Calculated properties

CCSD(T)//ωB97X-D3(BJ) predicts that the ligand redistribution SnH3Cl(g) + BH3(g) → SnH4(g) + BH2Cl(g) (remark: not checked against measurements) has an enthalpy change of the reaction at 298 K of -13.6 kJ mol⁻¹.
PBE0-D3(BJ)//ωB97X-D3(BJ) predicts that the ligand redistribution HfHF3(g) + SiH4(g) → HfH2F2(g) + SiH3F(g) (remark: not checked against measurements) has an enthalpy change of the reaction at 298 K of 110.6 kJ mol⁻¹.
ωB97M-V//ωB97X-D3(BJ) gives the gas-phase addition Mo((CH3)3CN)2Cl2 + CH3OH → Mo((CH3)3CNH)((CH3)3CN)(CH3O)Cl2 (remark: not checked against measurements) an enthalpy change of the reaction at 298 K of -53.2 kJ mol⁻¹, a reaction free energy ΔG at 100 °C and 1 bar of 11.0 kJ mol⁻¹, a reaction free energy ΔG at 200 °C and 1 bar of 28.4 kJ mol⁻¹, a reaction free energy ΔG at 300 °C and 1 bar of 45.5 kJ mol⁻¹ and a reaction free energy ΔG at 400 °C and 1 bar of 62.5 kJ mol⁻¹.
CCSD(T)//PBE0-D3(BJ) gives the gas-phase reaction RhF4 → RhF3 + F (remark: not checked against measurements; a large T1 diagnostic; the program warned about an electronic state) a reaction enthalpy Δ_rH at T = 298 K of 257.3 kJ mol⁻¹.
PW6B95-D3(BJ)//ωB97X-D3(BJ) gives the gas-phase oxidative addition Ir(MeCp) + SiHCl3 → IrH(SiCl3)(MeCp) (remark: the same calculation in ωB97M-V missed its lab check on transition metals' reaction enthalpies; strong spin-orbit coupling is left out; an atom bridges the metal and another atom in the product) an enthalpy change of the reaction at 298 K of -360.7 kJ mol⁻¹.
PW6B95-D3(BJ)//ωB97X-D3(BJ) predicts that the gas-phase reaction HfCpCl3 + cyclo[OSiH2OSiH2OSiH2OSiH2] → Hf(OSiH2OSiH2OSiH2OSiH2(cyclo[CHCHCHCHCH]))Cl3 (second reactant: a molecular model of a siloxane ring of four Si; surface modeled: silica) (remark: not checked against measurements; the new group bends back onto the metal, which a surface may not allow) has an enthalpy change of the reaction at 298 K of 49.9 kJ mol⁻¹.
CCSD(T)//ωB97X-D3(BJ) gives the vapor-phase protolysis AlH(CH3)2 + CH3CH(CH3)OH -> AlH(CH3CH(CH3)O)(CH3) + CH4 an enthalpy change of the reaction at 298 K of -148.5 kJ mol⁻¹.
r²SCAN-D4//ωB97X-D3(BJ) gives the ligand redistribution Pt(CH3)F5(g) + Al(CH3)3(g) → Pt(CH3)2F4(g) + Al(CH3)2F(g) (remark: not checked against measurements; a species has a lower, rearranged form; strong spin-orbit coupling is left out; a species is a high-lying triplet, not what would really form) an enthalpy change of the reaction at 298 K of -340.4 kJ mol⁻¹.
PW6B95-D3(BJ)//ωB97X-D3(BJ) predicts that the gas-phase oxidative addition RhCp(CO) + H2S → RhHCp(SH)(CO) (remark: the same calculation in ωB97M-V missed its lab check on transition metals' reaction enthalpies) has an enthalpy change of the reaction at 298 K of -141.8 kJ mol⁻¹.
r²SCAN-D4//ωB97X-D3(BJ) predicts that the gas-phase ligand exchange Pt(CH3)2(cod) + SiH2I2 → Pt(CH3)(cod)I + SiH2ICH3 (cod: 1,5-cyclooctadiene) (remark: not checked against measurements) has an enthalpy change of the reaction at 298 K of -79.6 kJ mol⁻¹.
ωB97M-V//ωB97X-D3(BJ) gives the protolytic elimination of H2 from GeH4 + HN(CH3)2 to form GeH3N(CH3)2 in the gas phase an enthalpy change of the reaction at 298 K of 11.4 kJ mol⁻¹, a reaction free energy ΔG at 100 °C and 1 bar of 19.5 kJ mol⁻¹, a reaction free energy ΔG at 200 °C and 1 bar of 21.1 kJ mol⁻¹, a reaction free energy ΔG at 300 °C and 1 bar of 22.3 kJ mol⁻¹ and a reaction free energy ΔG at 400 °C and 1 bar of 23.2 kJ mol⁻¹.
r²SCAN-D4//ωB97X-D3(BJ) predicts that the gas-phase reaction Mo(MeCp)(CO)(NO) + SiH3NHSiH3 → MoH(N(SiH3)2)(MeCp)(CO)(NO) (second reactant: a molecular model of an imide bridge; surface modeled: silicon nitride) (remark: not checked against measurements; the path may end in a higher isomer of the product) has an enthalpy change of the reaction at 298 K of -98.8 kJ mol⁻¹.